When Cl<sub>24</sub>Cu<sub>5</sub>Ga<sub>5</sub>Hg<sub>2</sub> (space group P2) (start: r²SCAN) is calculated with GW (G0W0@r2SCAN), the calculated band gap is 1.33 eV. When zircon-type tantalum borate is calculated with r2SCAN, the hole self-trapping energy is 0.09 eV and the depth of the self-trapped hole's level is 1.01 eV.